Computed values

1. RhCuTe4 in P2/m, +1.6% uniaxial strain along [100], other dimensions held: HSEsol DOS within ~0.2 eV of E_F 0.234 states/eV per atom
2. BaSrAl4 in Imm2, #44: r2SCAN+D3(BJ)+SOC DOS within ~0.2 eV of E_F 0.126 states/eV per atom
3. TiNbGaAl in Pmmm, #47, +2% biaxial strain in (100), no Poisson relaxation: optB86b-vdW DOS within ~0.2 eV of E_F 0.570 states/eV per atom, average v_F 4.725 10⁵ m/s, E_strained − E_unstrained 10.82 meV per atom, average of the two in-plane principal stresses (tension taken as positive) 5.333 GPa
4. HfZr3C4 in I4/mmm, #139: r2SCAN DOS within ~0.2 eV of E_F 0.123 states/eV per atom
5. KO8 in I4mm, #107: AM05 DOS within ~0.2 eV of E_F 0.548 states/eV per atom
6. In2Si in I4/mcm, on the lattice of In2Al: rMS-RPBEl DOS within ~0.2 eV of E_F 0.409 states/eV per atom
7. Ta3B2 in P4/mbm: PBEsol DOS within ~0.2 eV of E_F 0.276 states/eV per atom, G_VRH 197.3 GPa, E_Hill 478.8 GPa, C11 564.1 GPa, C12 121.3 GPa, C13 160.8 GPa
8. CsWBr6 in R-3m, #166, +3% (0001) biaxial strain: r2SCAN DOS within ~0.2 eV of E_F 1.411 states/eV per atom, E_strained − E_unstrained 3.943 meV per atom, average of the two in-plane principal stresses (tension taken as positive) 0.477 GPa
9. WZrTa2Ge2 in I4mm, #107: HSE06 DOS within ~0.2 eV of E_F 0.429 states/eV per atom
10. BaWAs3 in C2/m, #12: optB86b-vdW DOS within ~0.2 eV of E_F 0.410 states/eV per atom
11. LaYAgZn in F-43m, #216: HSE06 DOS within ~0.2 eV of E_F 0.681 states/eV per atom, average v_F 4.472 10⁵ m/s, G_VRH 27.00 GPa, E_Hill 69.76 GPa, C11 85.36 GPa, C12 41.20 GPa
12. Ba2SnNbO6 in Fm-3m, #225, using the Ba2SnBiO6 cell parameters: N12-SX DOS within ~0.2 eV of E_F 0.165 states/eV per atom
13. ZnIr2Sn2 in P-3m1, #164: LDA+SOC DOS within ~0.2 eV of E_F 0.443 states/eV per atom
14. Ti2CrN in R-3m, #166, using the Zr2CrN cell parameters: HSE06 DOS within ~0.2 eV of E_F 0.501 states/eV per atom, spin polarisation in the vicinity of the Fermi level 14.01 %, highest spin moment of any atom 4.510 μ_B
15. Zr6PtAl2 in P-62m, #189: r2SCAN DOS within ~0.2 eV of E_F 1.011 states/eV per atom
16. CsCl-type ZrZn: OFR2 DOS within ~0.2 eV of E_F 0.265 states/eV per atom, ρ × λ (directional average) 63.52 10⁻¹⁶ Ω m²
17. Zn2Al in C2/m, #12: rVV10 DOS within ~0.2 eV of E_F 0.308 states/eV per atom
18. Co2ZrGe2 in I4/mmm, #139, +1.6% (110) biaxial strain: r2SCAN DOS within ~0.2 eV of E_F 0.535 states/eV per atom, E_strained − E_unstrained 7.908 meV per atom, average of the two in-plane principal stresses (tension taken as positive) 5.311 GPa
19. PdAg3 in I4/mmm, #139: r2SCAN+SOC DOS within ~0.2 eV of E_F 0.264 states/eV per atom, ΔE (vs. Pm-3m phase) 1.63 meV per atom
20. NiGe in P213, on the lattice of RhGe: HSE06 (remark: doubtful: the average over energy may be far from the value at the Fermi level itself, and can even change the other way) DOS within ~0.2 eV of E_F 0.278 states/eV per atom
21. MgPt6Cu in Fm-3m: rSCAN (remark: doubtful) DOS within ~0.2 eV of E_F 0.774 states/eV per atom
22. NbV2B6 in P6/mmm, #191: r2SCAN DOS within ~0.2 eV of E_F 0.401 states/eV per atom
23. MgPt2In in I4/mmm, #139, +1.5% (001) biaxial strain: r2SCAN DOS within ~0.2 eV of E_F 0.346 states/eV per atom, average v_F 7.863 10⁵ m/s, E_strained − E_unstrained 4.565 meV per atom, average of the two in-plane principal stresses (tension taken as positive) 2.513 GPa
24. YCuAs in P63/mmc, #194: r2SCAN DOS within ~0.2 eV of E_F 0.480 states/eV per atom, unscreened plasma energy averaged over polarisation directions 3.765 eV, Drude plasma frequency for light polarized in the basal plane 3.927 eV, bare c-axis plasma frequency ω_p,c 3.418 eV, ρ × λ (directional average) 17.17 10⁻¹⁶ Ω m², in-plane ρ_0 × λ (⊥ c) 15.66 10⁻¹⁶ Ω m²
25. Ta2WMo in F-43m, #216: LDA DOS within ~0.2 eV of E_F 0.653 states/eV per atom, average v_F 7.292 10⁵ m/s
26. Hf2CoN in Cmcm, -0.8% uniaxial strain along [010]: HSE06 DOS within ~0.2 eV of E_F 0.360 states/eV per atom, E_strained − E_unstrained 0.664 meV per atom, uniaxial stress σ (positive in tension) -2.077 GPa
27. ZnRh2NiC in P4/mmm, #123: PBEsol DOS within ~0.2 eV of E_F 0.245 states/eV per atom, G_VRH 100.0 GPa, E_Hill 263.5 GPa, C11 453.1 GPa, C12 152.2 GPa, C13 139.8 GPa
28. NbGe2 in I4/mmm: r2SCAN DOS within ~0.2 eV of E_F 0.293 states/eV per atom, average v_F 7.385 10⁵ m/s
29. TiPt2Ge3 in Pm, #6: r2SCAN DOS within ~0.2 eV of E_F 0.477 states/eV per atom, unscreened plasma energy averaged over polarisation directions 3.713 eV, ρ × λ (directional average) 16.14 10⁻¹⁶ Ω m²
30. NiAs-type IrSn, at 6 GPa: optB86b-vdW DOS within ~0.2 eV of E_F 0.372 states/eV per atom, average v_F 8.122 10⁵ m/s
31. Mg3ZrPt4 in Im-3m, #229: r2SCAN DOS within ~0.2 eV of E_F 0.516 states/eV per atom
32. BaMnAs in P4/nmm, #129: PBEsol+SOC DOS within ~0.2 eV of E_F 0.652 states/eV per atom, highest spin moment of any atom 1.900 μ_B, largest orbital moment magnitude on any atom 0.027 μ_B